Relaxed structures from a DFT study of these cases:
- B on Si's site with added H near the interface of SiO2 on Si(001)
- B on Si's site near the interface of SiO2 on Si(001)

They can include metastable forms and reference structures, such as a clean host or a free molecule. Learned potentials proposed many of the starting structures, and made any amorphous part.

A periodic cell (BH7O86Si165), relaxed in r2SCAN:
259
Lattice="12.1738 0 0 0 12.1738 0 -0.3008 0.1299 29.8115" pbc="T T T"
O 0.962 8.326 0.006
O 5.968 6.072 0.109
Si 9.35 11.249 0.117
O 3.803 1.383 0.219
Si 2.458 8.949 0.41
Si 2.252 0.92 0.547
O 10.409 10.092 0.491
Si 4.478 5.552 0.641
Si 11.722 7.678 0.638
Si 7.105 10.564 0.639
Si 5.281 1.918 0.703
Si 11.9 3.908 0.736
Si 7.456 6.619 0.679
Si 9.552 3.286 0.898
O 9.867 0.311 1.01
Si 2.312 10.977 1.694
Si 3.513 7.338 1.83
Si 6.1 0.077 1.934
Si 7.2 8.589 1.944
Si 10.901 9.43 1.934
Si 1.105 2.432 1.954
Si 8.407 4.967 2.041
Si 12.093 5.868 1.988
Si 4.811 3.735 2.072
Si 9.652 1.395 2.222
Si 5.32 8.005 3.25
Si 0.505 10.408 3.183
Si 4.157 11.562 3.163
Si 2.909 3.139 3.319
Si 1.756 6.64 3.264
Si 9.036 9.093 3.345
Si 7.795 0.686 3.437
Si 6.633 4.283 3.411
Si 10.241 5.553 3.395
Si 11.571 1.78 3.455
Si 3.518 1.225 4.582
Si 1.108 8.533 4.566
Si 4.742 9.801 4.636
Si 10.866 3.676 4.702
Si 2.352 4.916 4.725
Si 5.99 6.174 4.654
Si 8.436 10.965 4.681
Si 12.114 12.11 4.734
Si 7.19 2.48 4.786
Si 9.647 7.34 4.773
Si 5.319 1.831 6.022
Si 4.189 5.529 6.039
Si 2.917 9.16 5.98
Si 6.587 10.362 6.016
Si 1.745 0.629 6.051
Si 9.045 3.065 6.079
Si 0.513 4.308 6.055
Si 7.802 6.724 6.075
Si 11.508 7.945 6.058
Si 10.255 11.561 6.063
Si 9.662 1.238 7.412
Si 1.07 2.471 7.415
Si 4.758 3.675 7.378
Si 8.431 4.889 7.43
Si 12.054 6.089 7.44
Si 3.556 7.355 7.379
Si 7.203 8.553 7.414
Si 10.872 9.754 7.427
Si 2.341 10.973 7.386
Si 5.974 12.188 7.377
Si 7.812 0.622 8.726
Si 2.936 3.07 8.73
Si 6.587 4.257 8.75
Si 1.728 6.748 8.741
Si 4.162 11.573 8.747
Si 11.382 2.009 8.833
Si 10.276 5.341 8.845
Si 5.381 7.935 8.769
Si 9.05 9.107 8.78
Si 0.509 10.438 8.766
B 10.637 3.611 9.921
Si 12.065 0.127 10.105
Si 3.568 1.254 10.092
Si 7.249 2.453 10.104
Si 2.416 4.926 10.081
Si 5.999 6.089 10.127
Si 9.65 7.236 10.12
Si 1.115 8.578 10.093
Si 4.785 9.768 10.116
Si 8.442 10.98 10.096
H 11.674 3.879 10.741
Si 9.176 3.135 11.308
Si 5.406 1.849 11.44
Si 11.47 7.933 11.442
Si 2.949 9.145 11.443
Si 1.744 0.664 11.468
Si 4.191 5.504 11.533
Si 7.824 6.679 11.508
Si 6.614 10.397 11.459
Si 10.261 11.632 11.454
Si 0.776 4.352 11.624
Si 6.005 0.056 12.823
Si 9.692 1.344 12.761
Si 4.827 3.637 12.85
Si -0.034 6.154 12.847
Si 7.193 8.551 12.784
Si 10.832 9.77 12.762
Si 2.336 10.97 12.767
Si 1.226 2.452 12.938
Si 8.486 4.833 12.851
Si 3.541 7.359 12.858
Si 7.852 0.776 14.129
Si 8.994 9.203 14.116
Si 0.502 10.326 14.084
Si 4.15 11.56 14.131
Si 11.489 1.908 14.205
Si 10.35 5.503 14.184
Si 5.386 7.985 14.17
Si 3.09 3.016 14.313
Si 6.622 4.222 14.252
Si 1.763 6.711 14.274
Si 9.726 7.404 15.431
Si 8.383 11.089 15.411
Si -0.094 12.157 15.412
Si 6.002 6.158 15.474
Si 3.609 1.099 15.644
Si 10.936 3.714 15.641
Si 2.523 4.896 15.619
Si 1.058 8.561 15.57
Si 4.785 9.791 15.554
Si 7.168 2.396 15.74
Si 7.956 6.591 16.654
Si 10.284 11.445 16.715
Si 1.779 0.113 16.81
Si 2.841 9.366 16.827
Si 6.462 10.938 16.769
Si 8.901 3.554 16.892
Si 0.694 4.329 16.937
Si 11.252 8.466 16.889
Si 5.56 1.054 17.006
Si 4.337 5.578 17.018
O 8.303 5.065 17.137
O 10.727 9.961 17.252
O 2.329 10.833 17.334
O 0.406 5.791 17.598
H 4.819 4.356 17.73
H 10.04 0.159 17.884
O 7.853 7.618 17.918
O 1.253 0.778 18.201
O 1.048 3.365 18.21
O 3.075 8.428 18.165
O 6.922 10.164 18.158
O 9.243 3.103 18.432
O 11.345 7.85 18.4
Si 4.16 7.311 18.654
Si 11.716 6.35 18.843
Si 7.044 8.685 18.814
O 10.38 5.469 18.988
O 5.545 8.101 18.966
Si 1.587 2.098 19.055
Si 4.618 1.35 19.207
O 3.2 2.184 19.238
Si 9.678 4.151 19.602
O 4.346 12.022 19.805
O 3.726 6.721 20.128
O 5.621 2.147 20.201
O 0.427 6.334 20.175
O 7.843 8.823 20.207
O 8.407 4.642 20.441
O 0.794 1.981 20.462
O 10.771 3.423 20.506
H 2.145 11.013 20.573
O 6.074 5.724 20.796
Si 3.472 11.393 21.047
O 10.592 0.878 21.143
O 8.002 1.477 21.075
H 2.413 7.963 21.094
O 8.72 11.151 21.132
Si 11.542 2.201 21.195
Si 4.707 6.357 21.39
Si 6.555 2.036 21.518
Si 7.273 4.93 21.531
Si 8.126 9.703 21.537
Si 9.11 0.448 21.652
Si 0.545 6.938 21.666
O 4.213 10.099 21.677
O 1.734 8.024 21.774
O 6.733 3.523 22.13
O 11.328 7.652 22.055
O 3.353 0.354 22.199
O 5.064 7.7 22.203
O 4 5.241 22.317
O 6.725 9.822 22.323
O 9.2 9.031 22.519
O 5.866 1.077 22.64
O 0.773 5.666 22.64
Si 5.237 9.26 22.591
O 11.778 2.649 22.732
O 7.778 5.848 22.767
Si 4.338 1.137 23.208
O 3.899 2.686 23.167
O 9.962 4.567 23.205
Si 10.397 8.235 23.225
O 9.02 0.543 23.268
Si 3.874 4.233 23.579
Si 10.996 3.51 23.86
Si 8.954 5.651 23.865
O 9.746 7.034 24.107
Si 1.072 5.304 24.178
O 11.288 9.15 24.227
O 4.978 9.431 24.19
O 2.453 4.499 24.287
O 11.289 0.232 24.462
Si 9.841 0.933 24.596
O 4.24 0.452 24.68
O -0.097 4.326 24.743
O 5.041 4.515 24.673
O 10.094 2.52 24.761
O 1.139 6.669 25.024
O 1.69 11.992 24.961
O 4.791 7.053 25.13
O 8.381 5.113 25.268
Si 5.425 8.505 25.45
O 7.053 8.488 25.6
Si 0.214 12.155 25.607
Si 11.172 9.376 25.838
Si 3.081 12.276 25.758
O 9.054 0.441 25.895
Si 4.936 5.619 25.855
O 9.578 9.423 26.094
O -0.251 10.749 26.304
Si 1.113 7.375 26.476
O 2.253 8.523 26.503
O 0.307 1.316 26.565
O 11.856 8.131 26.637
Si 8.062 9.261 26.616
O 2.903 1.394 26.729
Si 7.739 5.074 26.744
O 6.27 5.746 26.747
O 3.305 11.005 26.728
O 3.666 5.244 26.762
O 7.443 10.748 26.81
O 4.811 8.973 26.878
O 7.443 3.552 27.185
Si 8.266 12.09 27.183
Si 3.316 9.479 27.257
Si 1.55 1.924 27.459
O 1.742 3.545 27.617
O 1.376 6.204 27.586
O 7.26 1.033 27.756
Si 2.468 5.003 27.81
O 8.72 5.873 27.762
O 8.158 8.469 28.021
Si 7.272 2.513 28.404
O 9.309 11.719 28.361
Si 8.728 7.152 28.794
O 3.011 9.384 28.846
O 1.264 1.205 28.885
H -0.173 4.277 29.138
O 5.879 2.604 29.243
H 6.02 10.472 29.206
O 8.548 2.797 29.349
O 3.153 5.157 29.273
O 10.258 7.425 29.324

A periodic cell (BH7O86Si165), relaxed in r2SCAN:
259
Lattice="12.1738 0 0 0 12.1738 0 -0.3008 0.1299 29.8115" pbc="T T T"
O 0.979 8.322 0.013
O 5.983 6.074 0.114
Si 9.363 11.243 0.114
O 3.821 1.381 0.223
Si 2.474 8.947 0.414
Si 2.27 0.917 0.547
O 10.424 10.089 0.497
Si 4.494 5.552 0.644
Si 11.736 7.675 0.64
Si 7.119 10.556 0.637
Si 5.302 1.914 0.704
Si 11.917 3.906 0.739
Si 7.473 6.619 0.683
Si 9.568 3.284 0.899
O 9.875 0.311 1.001
Si 2.327 10.974 1.698
Si 3.532 7.337 1.839
Si 6.115 0.068 1.932
Si 10.915 9.426 1.938
Si 1.124 2.428 1.953
Si 8.424 4.964 2.043
Si 12.111 5.865 1.99
Si 7.217 8.587 1.952
Si 4.835 3.732 2.072
Si 9.666 1.389 2.218
Si 0.518 10.403 3.188
Si 4.174 11.557 3.164
Si 2.932 3.131 3.315
Si 1.773 6.636 3.27
Si 5.344 7.999 3.264
Si 7.81 0.674 3.434
Si 11.588 1.77 3.449
Si 6.653 4.281 3.419
Si 10.259 5.547 3.396
Si 9.052 9.095 3.354
Si 3.536 1.22 4.584
Si 1.122 8.529 4.575
Si 4.755 9.798 4.642
Si 10.886 3.667 4.697
Si 2.387 4.908 4.719
Si 6.019 6.168 4.675
Si 8.455 10.967 4.696
Si -0.045 12.106 4.738
Si 7.201 2.463 4.781
Si 9.661 7.335 4.771
Si 5.332 1.83 6.028
Si 0.552 4.274 6.038
Si 2.931 9.155 5.987
Si 6.599 10.365 6.022
Si 1.763 0.62 6.05
Si 9.068 3.028 6.065
Si 4.212 5.525 6.052
Si 7.842 6.715 6.101
Si 11.511 7.936 6.061
Si 10.274 11.572 6.081
Si 1.105 2.453 7.425
Si 4.781 3.673 7.393
Si 8.457 4.839 7.429
Si -0.054 6.075 7.41
Si 3.562 7.351 7.388
Si 7.199 8.55 7.422
Si 10.892 9.755 7.432
Si 2.358 10.97 7.39
Si 5.989 12.194 7.389
Si 9.71 1.251 7.455
Si 7.82 0.672 8.733
Si 2.953 3.089 8.743
Si 10.441 5.024 8.719
Si 6.607 4.261 8.771
Si 1.753 6.719 8.764
Si 5.377 7.945 8.779
Si 9.018 9.22 8.766
Si 0.524 10.434 8.769
Si 4.171 11.585 8.756
Si 11.442 2.024 8.891
H 9.89 6.385 9.392
Si -0.082 0.111 10.119
Si 3.576 1.264 10.099
Si 7.297 2.487 10.138
B 10.913 3.641 10.123
Si 2.307 4.877 10.131
Si 5.958 6.089 10.128
Si 1.114 8.57 10.085
Si 4.777 9.777 10.124
Si 8.425 11.052 10.122
Si 9.534 7.569 10.352
Si 9.263 3.163 11.314
Si 0.368 4.21 11.313
Si 5.423 1.865 11.443
Si 2.938 9.143 11.448
Si 1.75 0.677 11.487
Si 4.13 5.482 11.519
Si 11.515 7.955 11.515
Si 6.6 10.414 11.471
Si 10.268 11.655 11.468
Si 7.741 6.679 11.572
Si 5.992 0.069 12.836
Si 9.688 1.361 12.782
Si 1.143 2.526 12.839
Si 4.803 3.64 12.849
Si -0.053 6.037 12.761
Si 7.157 8.579 12.823
Si 10.827 9.803 12.797
Si 2.327 10.973 12.77
Si 8.492 4.826 12.867
Si 3.52 7.345 12.851
Si 7.843 0.783 14.136
Si 8.982 9.214 14.136
Si 0.502 10.345 14.11
Si 4.134 11.562 14.134
Si 11.495 1.915 14.202
Si 6.602 4.223 14.245
Si 10.348 5.524 14.179
Si 1.712 6.673 14.216
Si 5.346 7.987 14.185
Si 3.019 3.023 14.255
Si 9.718 7.409 15.437
Si 8.369 11.101 15.428
Si -0.107 12.178 15.429
Si 5.99 6.16 15.474
Si 1.042 8.531 15.541
Si 3.568 1.115 15.619
Si 10.92 3.723 15.631
Si 2.5 4.893 15.59
Si 4.762 9.797 15.562
Si 7.152 2.406 15.741
Si 7.943 6.599 16.653
Si 10.277 11.449 16.728
Si 1.765 0.107 16.816
Si 2.815 9.347 16.815
Si 6.437 10.948 16.772
Si 8.89 3.565 16.89
Si 0.681 4.327 16.924
Si 11.25 8.467 16.885
Si 5.526 1.07 16.987
Si 4.311 5.573 17
O 8.291 5.075 17.143
O 10.731 9.963 17.251
O 2.289 10.81 17.317
O 0.41 5.785 17.601
H 4.787 4.347 17.709
H 10.03 0.15 17.906
O 7.839 7.636 17.91
O 1.276 0.761 18.226
O 1.036 3.348 18.185
O 3.054 8.416 18.158
O 6.894 10.178 18.165
O 9.236 3.111 18.429
O 11.353 7.851 18.396
Si 4.143 7.303 18.645
Si 11.719 6.351 18.841
Si 7.023 8.694 18.809
O 10.378 5.476 18.989
O 5.527 8.099 18.954
Si 1.587 2.103 19.053
Si 4.608 1.362 19.198
O 3.199 2.209 19.245
Si 9.674 4.157 19.598
O 4.329 12.034 19.796
O 3.719 6.716 20.124
O 5.629 2.145 20.188
O 0.429 6.332 20.174
O 7.823 8.83 20.204
O 8.404 4.649 20.441
O 0.792 1.996 20.461
O 10.764 3.426 20.504
H 2.141 11.008 20.579
O 6.072 5.732 20.794
Si 3.469 11.4 21.044
O 10.595 0.88 21.14
O 8.008 1.485 21.077
H 2.409 7.971 21.089
O 8.715 11.156 21.126
Si 11.54 2.207 21.191
Si 4.703 6.362 21.386
Si 6.555 2.038 21.509
Si 7.269 4.934 21.528
Si 8.123 9.707 21.532
Si 9.113 0.451 21.649
Si 0.548 6.936 21.664
O 4.221 10.113 21.676
O 1.733 8.026 21.773
O 6.725 3.526 22.123
O 11.329 7.646 22.056
O 3.348 0.361 22.198
O 5.058 7.708 22.195
O 4.003 5.247 22.321
O 6.73 9.823 22.332
O 9.206 9.035 22.504
O 5.865 1.077 22.629
O 0.781 5.666 22.64
Si 5.238 9.266 22.59
O 11.775 2.654 22.728
O 7.773 5.847 22.769
Si 4.34 1.139 23.203
O 3.904 2.689 23.166
O 9.966 4.575 23.205
Si 10.396 8.237 23.219
O 9.027 0.539 23.266
Si 3.879 4.235 23.579
Si 10.997 3.515 23.858
Si 8.953 5.655 23.863
O 9.739 7.042 24.104
Si 1.078 5.304 24.178
O 11.289 9.151 24.222
O 4.978 9.43 24.191
O 2.458 4.498 24.291
O 11.3 0.241 24.46
Si 9.848 0.936 24.592
O 4.248 0.452 24.675
O -0.093 4.327 24.742
O 5.047 4.514 24.674
O 10.094 2.524 24.757
O 1.145 6.668 25.026
O 1.699 11.993 24.961
O 4.8 7.052 25.131
O 8.387 5.116 25.268
Si 5.431 8.506 25.448
O 7.059 8.489 25.6
Si 0.223 12.158 25.606
Si 11.179 9.377 25.832
Si 3.09 12.276 25.755
O 9.067 0.438 25.894
Si 4.944 5.618 25.856
O 9.586 9.423 26.093
O -0.245 10.75 26.299
Si 1.12 7.375 26.477
O 2.261 8.523 26.506
O 0.318 1.316 26.568
O 11.864 8.133 26.634
Si 8.07 9.26 26.615
O 2.915 1.395 26.727
Si 7.747 5.074 26.744
O 3.313 11.006 26.727
O 3.675 5.246 26.765
O 6.277 5.744 26.75
O 7.451 10.747 26.811
O 4.819 8.973 26.878
O 7.456 3.55 27.184
Si 8.281 12.086 27.181
Si 3.324 9.48 27.257
Si 1.564 1.924 27.458
O 1.754 3.545 27.623
O 1.384 6.204 27.588
O 7.28 1.03 27.76
Si 2.478 5.005 27.813
O 8.729 5.872 27.763
O 8.169 8.468 28.021
Si 7.29 2.512 28.404
O 9.325 11.707 28.358
Si 8.741 7.151 28.793
O 3.022 9.384 28.848
O 1.282 1.201 28.885
H -0.158 4.277 29.141
O 5.898 2.601 29.245
H 6.032 10.456 29.207
O 8.566 2.801 29.348
O 3.165 5.162 29.276
O 10.272 7.423 29.326

A periodic cell (BH7O86Si165, charge -1, net moment 1 μB), relaxed in r2SCAN:
259
Lattice="12.1738 0 0 0 12.1738 0 -0.3008 0.1299 29.8115" pbc="T T T"
O 0.982 8.318 0.011
O 5.989 6.071 0.111
Si 9.366 11.237 0.119
O 3.824 1.377 0.215
Si 2.477 8.943 0.421
O 10.431 10.089 0.503
Si 2.274 0.911 0.553
Si 4.5 5.548 0.649
Si 11.74 7.672 0.647
Si 7.122 10.547 0.641
Si 5.305 1.907 0.704
Si 11.921 3.901 0.745
Si 7.476 6.614 0.692
Si 9.572 3.282 0.906
O 9.874 0.317 0.988
Si 2.33 10.97 1.704
Si 3.537 7.332 1.845
Si 6.116 0.06 1.932
Si 10.92 9.422 1.947
Si 1.128 2.422 1.958
Si 12.115 5.861 1.995
Si 7.223 8.581 1.96
Si 4.843 3.725 2.07
Si 8.428 4.96 2.05
Si 9.668 1.384 2.22
Si 0.522 10.397 3.197
Si 4.177 11.552 3.171
Si 2.943 3.123 3.313
Si 1.778 6.63 3.275
Si 5.349 7.993 3.271
Si 7.812 0.665 3.434
Si 6.657 4.274 3.425
Si 10.264 5.541 3.403
Si 9.059 9.088 3.364
Si 11.589 1.766 3.453
Si 3.541 1.214 4.589
Si 1.123 8.521 4.582
Si 4.759 9.793 4.647
Si 10.89 3.661 4.705
Si 2.397 4.896 4.716
Si 6.026 6.162 4.682
Si 8.458 10.962 4.702
Si -0.044 12.102 4.745
Si 7.208 2.454 4.782
Si 9.666 7.329 4.782
Si 5.336 1.83 6.031
Si 0.56 4.275 6.037
Si 2.933 9.149 5.993
Si 6.601 10.365 6.029
Si 1.766 0.619 6.057
Si 9.067 3.033 6.072
Si 4.216 5.522 6.054
Si 7.846 6.711 6.112
Si 11.517 7.929 6.073
Si 10.274 11.571 6.091
Si 1.103 2.452 7.426
Si 4.788 3.674 7.396
Si 8.473 4.838 7.434
Si -0.053 6.057 7.406
Si 3.563 7.346 7.394
Si 7.205 8.551 7.424
Si 10.886 9.749 7.434
Si 2.357 10.963 7.394
Si 5.991 12.196 7.393
Si 9.712 1.254 7.457
Si 7.821 0.679 8.737
Si 2.956 3.086 8.741
Si 10.461 4.991 8.693
Si 6.614 4.274 8.771
Si 1.748 6.714 8.763
Si 5.381 7.945 8.78
Si 9.016 9.222 8.774
Si 0.525 10.416 8.771
Si 4.171 11.584 8.758
Si 11.444 2.017 8.897
H 9.956 6.345 9.47
Si -0.079 0.097 10.11
Si 3.577 1.264 10.097
Si 7.3 2.499 10.135
B 10.922 3.615 10.117
Si 2.302 4.873 10.129
Si 5.96 6.091 10.132
Si 1.107 8.555 10.087
Si 4.776 9.777 10.126
Si 8.426 11.052 10.114
Si 9.514 7.597 10.364
Si 9.273 3.168 11.308
Si 0.358 4.208 11.307
Si 5.426 1.871 11.438
Si 2.931 9.144 11.445
Si 1.748 0.675 11.481
Si 4.126 5.486 11.514
Si 11.495 7.969 11.516
Si 6.604 10.414 11.468
Si 10.268 11.653 11.463
Si 7.739 6.696 11.573
Si -0.06 6.046 12.744
Si 5.991 0.071 12.829
Si 9.688 1.362 12.771
Si 1.142 2.527 12.831
Si 4.801 3.644 12.843
Si 3.514 7.349 12.85
Si 7.151 8.579 12.823
Si 10.829 9.808 12.797
Si 2.324 10.976 12.769
Si 8.488 4.833 12.852
Si 7.843 0.784 14.129
Si 8.978 9.218 14.128
Si 0.499 10.359 14.112
Si 4.133 11.566 14.13
Si 11.492 1.919 14.194
Si 3.017 3.025 14.25
Si 6.602 4.23 14.236
Si 10.344 5.531 14.167
Si 1.701 6.68 14.207
Si 5.337 7.997 14.187
Si 9.715 7.415 15.431
Si 8.365 11.102 15.424
Si -0.109 12.19 15.433
Si 5.987 6.164 15.467
Si 1.038 8.539 15.536
Si 3.563 1.117 15.616
Si 10.918 3.731 15.619
Si 2.494 4.9 15.579
Si 4.752 9.803 15.565
Si 7.152 2.412 15.731
Si 7.941 6.601 16.646
Si 10.271 11.453 16.724
Si 1.761 0.111 16.817
Si 2.807 9.356 16.815
Si 6.432 10.951 16.767
Si 8.89 3.571 16.879
Si 0.679 4.329 16.913
Si 11.246 8.475 16.878
Si 5.525 1.073 16.977
Si 4.307 5.578 16.99
O 8.292 5.08 17.147
O 10.728 9.97 17.256
O 2.276 10.814 17.329
O 0.406 5.784 17.6
H 4.778 4.358 17.715
H 10.02 0.151 17.904
O 7.832 7.634 17.91
O 1.281 0.764 18.235
O 1.038 3.354 18.182
O 3.049 8.425 18.163
O 6.89 10.181 18.165
O 9.238 3.116 18.423
O 11.352 7.857 18.393
Si 4.139 7.307 18.635
Si 11.716 6.357 18.833
Si 7.018 8.696 18.803
Si 1.59 2.111 19.049
O 10.375 5.485 18.997
O 5.522 8.102 18.961
Si 4.61 1.367 19.186
O 3.201 2.217 19.251
Si 9.671 4.161 19.59
O 4.332 12.041 19.797
O 3.716 6.718 20.12
O 5.631 2.146 20.184
O 0.428 6.338 20.169
O 7.819 8.833 20.201
O 8.402 4.647 20.439
O 0.794 2.008 20.459
O 10.756 3.429 20.505
H 2.143 11.012 20.577
O 6.071 5.733 20.793
Si 3.471 11.405 21.039
O 10.598 0.882 21.14
O 8.009 1.486 21.081
H 2.404 7.97 21.079
O 8.717 11.157 21.128
Si 11.539 2.213 21.186
Si 4.7 6.366 21.378
Si 6.554 2.039 21.505
Si 7.267 4.934 21.525
Si 8.121 9.707 21.526
Si 9.116 0.452 21.648
Si 0.545 6.938 21.657
O 4.221 10.119 21.677
O 1.734 8.025 21.769
O 6.723 3.527 22.122
O 11.329 7.65 22.052
O 3.345 0.362 22.198
O 5.057 7.71 22.192
O 4.001 5.25 22.316
O 6.73 9.825 22.331
O 9.202 9.033 22.501
O 5.865 1.078 22.627
O 0.776 5.67 22.637
Si 5.238 9.267 22.587
O 11.775 2.657 22.726
O 7.771 5.846 22.768
Si 4.339 1.139 23.2
O 3.905 2.69 23.163
O 9.961 4.572 23.207
Si 10.394 8.237 23.216
O 9.033 0.539 23.267
Si 3.879 4.238 23.573
Si 10.997 3.514 23.857
Si 8.949 5.654 23.863
O 9.739 7.04 24.1
Si 1.077 5.306 24.174
O 11.287 9.151 24.22
O 4.981 9.429 24.189
O 2.456 4.498 24.283
O 11.309 0.242 24.456
Si 9.855 0.932 24.592
O 4.249 0.452 24.673
O -0.094 4.33 24.74
O 5.046 4.515 24.669
O 10.099 2.521 24.759
O 1.15 6.67 25.022
O 1.703 11.988 24.961
O 4.801 7.051 25.128
O 8.385 5.118 25.269
Si 5.433 8.504 25.447
O 7.06 8.486 25.6
Si 0.227 12.156 25.606
Si 11.179 9.374 25.831
Si 3.094 12.273 25.756
O 9.081 0.427 25.894
Si 4.944 5.617 25.854
O 9.586 9.416 26.092
O -0.245 10.748 26.295
Si 1.124 7.372 26.476
O 2.264 8.521 26.505
O 0.324 1.313 26.567
O 11.867 8.13 26.628
Si 8.071 9.256 26.619
O 2.919 1.392 26.726
Si 7.747 5.074 26.749
O 6.276 5.742 26.747
O 3.318 11.001 26.724
O 3.672 5.243 26.757
O 7.455 10.745 26.804
O 4.821 8.97 26.877
O 7.457 3.55 27.184
Si 8.289 12.08 27.183
Si 3.327 9.477 27.262
Si 1.569 1.919 27.465
O 1.76 3.54 27.622
O 1.385 6.199 27.583
O 7.293 1.031 27.752
Si 2.482 5.002 27.815
O 8.729 5.876 27.762
O 8.17 8.465 28.022
Si 7.296 2.51 28.406
O 9.328 11.692 28.357
Si 8.743 7.151 28.803
O 3.023 9.382 28.849
O 1.287 1.192 28.885
H -0.156 4.268 29.145
O 5.899 2.589 29.237
H 6.046 10.444 29.205
O 8.57 2.804 29.347
O 3.173 5.163 29.271
O 10.276 7.425 29.325
